Simulation summary

According to HSE06 on r2SCAN geometries, an O atom (bonded to 1 In, 2 Ga and 1 Zn; 2.77 Å from the defect) at an O vacancy holding one H (charge -1; as H on metal; the missing O was bonded to 3 In; nearest metals In at 1.6 Å, In at 2.1 Å, In at 2.2 Å, Ga at 2.9 Å and Ga at 3.5 Å) in melt-quenched amorphous InGaZnO4 (quench rate 3 K/ps) (remark: such values missed their lab check; a learned potential made the glass; metals trap two of the electrons, and in HSE06 such forms are almost never as stable as charge +1) has a C_Q (e²qQ/h) of ¹⁷O of 5.07 MHz. At the HSE06 on r2SCAN geometries level, an O atom (bonded to 3 Ga; 3.83 Å from the defect) at interstitial H (charge +1; as a hydroxyl; nearest metals Ga at 2.5 Å, Ga at 2.6 Å, Ga at 2.9 Å, Ga at 3.0 Å and Ga at 3.3 Å) in amorphous-phase Ga2O3 (remark: such values missed their lab check; a learned potential made the glass) shows a C_Q (e²qQ/h) of ¹⁷O of 4.40 MHz. At the DFT (r2SCAN) level, an O atom (bonded to 4 Ga; to 3 Ga without the defect; 2.92 Å from the defect) at an O vacancy (charge 0; the missing O was bonded to 3 Ga; nearest metals Ga at 1.4 Å, Ga at 1.5 Å, Ga at 2.1 Å, Ga at 3.2 Å and Ga at 3.3 Å) in amorphous GaZnO_x (Ga/Zn = 5/1) (remark: such values missed their lab check; a learned potential made the glass) shows a C_Q (e²qQ/h) of ¹⁷O of 3.43 MHz and a ηQ of 0.67. At the DFT (r2SCAN) level, an O atom (bonded to 1 In, 1 Ga and 1 Zn; 2.91 Å from the defect) at an O vacancy holding two H (charge +2; as one H on metal and a hydroxyl; the missing O was bonded to 1 In and 3 Zn; nearest metals Zn at 1.9 Å, Zn at 2.0 Å, Zn at 2.4 Å, In at 2.6 Å and Ga at 3.1 Å) in a-InGaZnO (In:Ga:Zn = 1:1:4) (remark: such values missed their lab check; a learned potential made the glass) shows a C_Q (e²qQ/h) of ¹⁷O of 5.39 MHz and a ηQ of 0.37. At the HSE06 on r2SCAN geometries level, an O atom (of a hydroxyl; neighbours In at 2.24 Å (which has 5 O), In at 2.35 Å (6 O), In at 2.48 Å (4 O); H at 0.968 Å; 0.97 Å from the defect) at interstitial H (charge -1; as a hydroxyl; nearest metals In at 2.7 Å, In at 2.8 Å, In at 2.9 Å, Ga at 2.9 Å and Ga at 2.9 Å) in a-InGaZnO (In:Ga:Zn = 2:1:1) (remark: such values missed their lab check; a learned potential made the glass; metals trap two of the electrons, and in HSE06 such forms are almost never as stable as charge +1; includes a lasting rearrangement of the glass) shows a C_Q (e²qQ/h) of ¹⁷O of -6.18 MHz and a ηQ of 0.73. At the HSE06 on r2SCAN geometries level, an O atom (bonded to 2 In and 1 Ga; 2.95 Å from the defect) at an O vacancy holding one H (charge -1; as H on metal; the missing O was bonded to 1 In and 2 Ga; nearest metals Ga at 1.9 Å, Ga at 2.1 Å, In at 2.2 Å, In at 3.5 Å and Ga at 3.7 Å) in amorphous InGaO_x (In/Ga = 1/1) (remark: such values missed their lab check; a learned potential made the glass; metals trap two of the electrons, and in HSE06 such forms are almost never as stable as charge +1; the sign means little, as η is near 1) shows a C_Q (e²qQ/h) of ¹⁷O of 5.45 MHz.